Simulation summary

Within r2SCAN, MgGd₃O (space group R-3m, rhombohedral) is found to have a density of electronic states g(E) within roughly 0.4 eV on either side of the Fermi level of 0.766 states/eV per atom and a largest atomic spin magnetic moment of 7.132 μB. Within vdW-DF-cx, a neutral Ir vacancy (site 2 of 3) in La2Ir4CuSi3 (space group P-4m2) (30-atom cell) is found to have a density of electronic states g(E) within roughly 0.4 eV on either side of the Fermi level of 0.525 states/eV per atom. Within r2SCAN, β-LiPb is found to have a density of electronic states g(E) within roughly 0.4 eV on either side of the Fermi level of 0.329 states/eV per atom. MnGa₆ (space group Cmcm, orthorhombic) was studied in r2SCAN, where its density of electronic states g(E) within roughly 0.4 eV on either side of the Fermi level equals 0.290 states/eV per atom. An Ag-on-Zn substitution (site 2 of 3) in Ba₂Au₃Zn₄Sn (space group C222, orthorhombic) (1 in 12) was studied in r2SCAN+rVV10, where its density of electronic states g(E) within roughly 0.4 eV on either side of the Fermi level equals 0.460 states/eV per atom. Fe₄Co₂PtNi₉ (space group Pmmm, orthorhombic) was studied in r2SCAN+rVV10, where its density of electronic states g(E) within roughly 0.4 eV on either side of the Fermi level equals 0.506 states/eV per atom, its DOS spin polarization near E_F equals -43.06 % and its largest atomic spin magnetic moment equals 3.214 μB. Within AM05, an As-on-P substitution (site 2 of 2) in ZrP (zirconium monophosphide) (space group R3m, rhombohedral) (1 in 14) is found to have a density of electronic states g(E) within roughly 0.4 eV on either side of the Fermi level of 0.302 states/eV per atom. A neutral Ga vacancy in Sc₄RhZnGa₂ (space group R-3m, rhombohedral) (32-atom cell) was studied in PBEsol, where its density of electronic states g(E) within roughly 0.4 eV on either side of the Fermi level equals 0.627 states/eV per atom. Within HSE06, HfNb3V2N6 (space group P3m1) is found to have a density of electronic states g(E) within roughly 0.4 eV on either side of the Fermi level of 0.203 states/eV per atom. MgSb₂ (space group Cmce, orthorhombic) was studied in SOGGA (remark: doubtful), where its density of electronic states g(E) within roughly 0.4 eV on either side of the Fermi level equals 0.229 states/eV per atom. HfTiNi4 (space group F-43m) was studied in PBEsol, where its density of electronic states g(E) within roughly 0.4 eV on either side of the Fermi level equals 1.133 states/eV per atom. A neutral Pt vacancy (site 1 of 4) in CoPt₄Ni₃Si₈ (space group Pm, monoclinic) (32-atom cell) was studied in r2SCAN, where its density of electronic states g(E) within roughly 0.4 eV on either side of the Fermi level equals 0.252 states/eV per atom. S substituting for O (site 2 of 2) in CrO2 (space group Pnma) (12.5% S) was studied in rMGGAC, where its density of electronic states g(E) within roughly 0.4 eV on either side of the Fermi level equals 0.334 states/eV per atom, its DOS spin polarization near E_F equals 90.30 % and its largest atomic spin magnetic moment equals 2.457 μB. A Pd-on-Zr substitution in Zr₃O (space group R-3c, rhombohedral) (1 in 24) was studied in PBEsol, where its density of electronic states g(E) within roughly 0.4 eV on either side of the Fermi level equals 0.679 states/eV per atom. Within PBEsol, a neutral O vacancy (site 2 of 2) in BaTa₅O₈ (space group P4/m, tetragonal) (28-atom cell) is found to have a density of electronic states g(E) within roughly 0.4 eV on either side of the Fermi level of 0.195 states/eV per atom. Ti₂Ta₂Co (space group I4/mmm, tetragonal) was studied in SOGGA, where its density of electronic states g(E) within roughly 0.4 eV on either side of the Fermi level equals 1.147 states/eV per atom, its DOS spin polarization near E_F equals -1.37 % and its largest atomic spin magnetic moment equals 0.410 μB. A neutral Al-on-Mg antisite defect in MgSc₂Al₉ (space group P4/mmm, tetragonal) (48-atom cell) was studied in HSE06, where its density of electronic states g(E) within roughly 0.4 eV on either side of the Fermi level equals 0.321 states/eV per atom. Within r2SCAN, Ta2NbSi2 (space group P4/mbm) is found to have a density of electronic states g(E) within roughly 0.4 eV on either side of the Fermi level of 0.512 states/eV per atom, a modulus of rigidity (Hill average) of 122.5 GPa, an aggregate Young's modulus Y (VRH) of 309.4 GPa, a second-order elastic constant C11 of 373.3 GPa, a second-order elastic constant C12 of 150.6 GPa and a second-order elastic constant C13 of 147.7 GPa. A Sb-on-Sn substitution (next to 3 S and 3 Se) in NbSn₄S₈Se₂ (space group P-3m1, trigonal) (1 in 16) was studied in r2SCAN+rVV10, where its density of electronic states g(E) within roughly 0.4 eV on either side of the Fermi level equals 0.211 states/eV per atom. Within r2SCAN+SOC, a Pb-on-Al substitution (site 2 of 6) in AgCu₃Al₆ (space group P3m1, trigonal) (1 in 18) is found to have a density of electronic states g(E) within roughly 0.4 eV on either side of the Fermi level of 0.275 states/eV per atom. Within HSE06, Y₅Co₂Pt (space group Fmmm, orthorhombic) is found to have a density of electronic states g(E) within roughly 0.4 eV on either side of the Fermi level of 0.652 states/eV per atom. Within PBEsol, MnCo₄Ni₂ (space group Cm, monoclinic) is found to have a density of electronic states g(E) within roughly 0.4 eV on either side of the Fermi level of 1.371 states/eV per atom, a DOS spin polarization near E_F of -35.03 % and a largest atomic spin magnetic moment of 1.641 μB. Within HSE06, a neutral Sr vacancy in SrPd2In (space group P63/mmc) (32-atom cell) is found to have a density of electronic states g(E) within roughly 0.4 eV on either side of the Fermi level of 0.370 states/eV per atom. Within PBEsol, Ni substituting for Si (10-fold site) in RuIr3Si2 (space group Pmc21) (12.5% Ni) is found to have a density of electronic states g(E) within roughly 0.4 eV on either side of the Fermi level of 0.678 states/eV per atom. A neutral Ga vacancy in Ta₆GaSb (space group Pm-3, cubic) (32-atom cell) was studied in r2SCAN+SOC, where its density of electronic states g(E) within roughly 0.4 eV on either side of the Fermi level equals 0.961 states/eV per atom. Within r2SCAN, a neutral Ta vacancy in TaMo₄Si₃ (space group C2/c, monoclinic) (32-atom cell) is found to have a density of electronic states g(E) within roughly 0.4 eV on either side of the Fermi level of 0.577 states/eV per atom. Within mBEEF, a neutral native Se interstitial in Y₄GeBiSe₂ (space group P2/m, monoclinic) (32-atom cell) is found to have a density of electronic states g(E) within roughly 0.4 eV on either side of the Fermi level of 0.265 states/eV per atom. Within optB86b-vdW, Hf₂MoGe₂ (space group P4/mbm, tetragonal) is found to have a density of electronic states g(E) within roughly 0.4 eV on either side of the Fermi level of 0.342 states/eV per atom. Within PBEsol, an Ir-on-Pt substitution in Mg₆Rh₂Pt (space group P-3m1, trigonal) (1 in 4) is found to have a density of electronic states g(E) within roughly 0.4 eV on either side of the Fermi level of 0.316 states/eV per atom. Within LAK, a Sn-on-Bi substitution in Ba₂Bi (space group I4/mmm, tetragonal) (10% Sn) is found to have a density of electronic states g(E) within roughly 0.4 eV on either side of the Fermi level of 0.441 states/eV per atom. A neutral Ge vacancy (4-fold site) in Ru₃Ge₇ (space group Im-3m, cubic) (40-atom cell) was studied in PBEsol, where its density of electronic states g(E) within roughly 0.4 eV on either side of the Fermi level equals 0.482 states/eV per atom. Within PBEsol, a Ca-on-Sr substitution in Sr₂PdCuAs₂ (space group P-6m2, hexagonal) (1 in 8) (remark: doubtful) is found to have a density of electronic states g(E) within roughly 0.4 eV on either side of the Fermi level of 0.268 states/eV per atom.